pirquitasite (AZTS) (I-4)
functional: an optimally tuned hybrid with spin-orbit coupling
theoretical electronic band gap: 2.05 eV

AlPO4 (P21)
functional: HSE06 hybrid DFT
theoretical electronic band gap: 7.34 eV
measured: AlPO4 (phase not stated): optical gap = 8.1 eV

HoCr2Ge2C (P4/mmm)
functional: r2SCAN meta-GGA
remark: 4f levels left out
theoretical electronic band gap: 0.00 eV

wurtz-stannite CZSiS
functional: r2SCANh
theoretical electronic band gap: 2.53 eV
measured: band gap = 2.94 eV (orthorhombic, wurtzite-derived)

erbium silver telluride (ErAgTe2) (P3m1)
functional: HSE06 hybrid DFT
remark: 4f levels left out
theoretical electronic band gap: 1.79 eV

kesterite Cu2ZnSnSe4 (I-4)
functional: HSE06 hybrid DFT
theoretical electronic band gap: 0.78 eV
measured: band gap = 1.0 eV (direct)

tantalum ruthenium zinc carbide (Ta8Ru32Zn24C) (I4mm), without spin polarization
functional: r2SCAN meta-GGA
theoretical electronic band gap: 0.00 eV

Sc2GeTe4 (C2/m)
functional: HSE06 hybrid DFT
theoretical electronic band gap: 0.80 eV

barium strontium oxide (BaSr26O27) (Fm-3m)
functional: r2SCAN0
theoretical electronic band gap: 5.73 eV

Sm2CuGe2O8 (Cm)
functional: HSE06 hybrid DFT
remark: 4f levels left out
theoretical electronic band gap: 4.04 eV

ordered AgGa0.5Al0.5Se2 (I-4)
functional: HSE06+D3
theoretical electronic band gap: 1.98 eV

FeVTe3 (P21/m)
functional: HSE06 hybrid DFT
theoretical electronic band gap: 0.00 eV

thulium stannate (Fd-3m)
functional: HSE06 hybrid DFT
remark: 4f levels left out
theoretical electronic band gap: 4.51 eV

InSbSe (Pm)
functional: DD-RSH-CAM with spin-orbit coupling
theoretical electronic band gap: 1.45 eV

silver magnesium aluminum telluride (AgMg2AlTe4) (I-42m)
functional: HSE06 hybrid DFT
theoretical electronic band gap: 2.68 eV

ThOsB4 (Cmmm), no spin
functional: r2SCAN+rVV10
theoretical electronic band gap: 0.00 eV